First-principles data

When a Zn atom (neighbours O at 1.94, 1.96 and 2.00 Å; H at 1.62 Å; nearest metal Zn at 3.11 Å; 1.62 Å from the defect) at interstitial H (charge -1; as H on metal; nearest metals Zn at 1.6 Å, Zn at 1.9 Å, In at 2.2 Å, Zn at 3.0 Å and Zn at 3.1 Å) in amorphous indium zinc oxide with an atomic In:Zn ratio of 1:3 is calculated with r2SCAN ΔSCF (remark: not checked against measurements; a learned potential made the glass; usually not the lowest form at this charge; without the cell's charged background, about 0.2 eV higher per unit of positive charge), the zinc 2p core-level binding energy minus its mean value in the film without defects is 0.01 eV. When a defect pair of a tellurium dopant on a phosphorus site and a zinc dopant on a gallium site in GaP (charge 0, atom: Zn with 3 P at 2.32 Å and 1 Te at 2.65 Å, part of the defect) is calculated with PBEsol ΔSCF on r2SCAN geometries (remark: such values missed their lab check, which had only other elements; one k-point can split like atoms by about 0.3 eV), the Zn 2p core-level binding energy shift relative to substitutional Zn on the Ga site in charge state -1 is 0.52 eV. When the nearest metal to an H on metal at interstitial H (charge -1) in amorphous indium zinc oxide with an atomic In:Zn ratio of 1:2 is calculated with LAK ΔSCF on r2SCAN geometries (remark: not checked against measurements; a learned potential made the glass; without the cell's charged background, about 0.2 eV higher per unit of positive charge; some sites may ionize in a larger cell; some sites aren't minima in HSE06; some sites include a lasting rearrangement of the glass; most sites probably have a lower form), the Zn 2p XPS binding-energy shift from the element's average in the defect-free film (mean over 24 Zn-occupied sites) is 0.00 eV, the Zn 2p BE shift vs. the defect-free film's Zn mean (lowest of 24 Zn sites) is -0.43 eV, the Zn 2p core-level binding energy shift relative to the Zn average in the defect-free film (maximum over 24 sites where the atom is Zn) is 0.47 eV, the ΔE_B(Zn 2p) averaged over the 15 sites with a first coordination shell of 3 O and 1 H, measured from the mean Zn value in the film without defects is 0.05 eV and the ΔE_B(Zn 2p) averaged over the 9 sites with a first coordination shell of 4 O and 1 H, measured from the mean Zn value in the film without defects is -0.08 eV. We ran LAK ΔSCF on r2SCAN geometries on a Zn atom (neighbours O at 1.83, 1.90 and 1.91 Å; nearest metal Ga at 2.82 Å; 2.56 Å from the defect) at an O vacancy (charge +2; the missing O was bonded to 4 Zn; nearest metals Zn at 2.5 Å, Zn at 2.6 Å, Zn at 2.6 Å, Zn at 2.9 Å and Zn at 3.0 Å) in amorphous In-Ga-Zn-O (In:Ga:Zn = 5:1:6) (remark: not checked against measurements; a learned potential made the glass; without the cell's charged background, about 0.2 eV higher per unit of positive charge) and found that its zinc 2p core-level binding energy minus its mean value in the film without defects is 0.59 eV.